Within hybrid DFT (HSE06), Co₂CuF₉ (space group C2, no. 5) is found to have a maximum absolute site-projected moment within Co spheres of 3.14 μB and a maximum absolute site-projected moment within Cu spheres of 1.29 μB.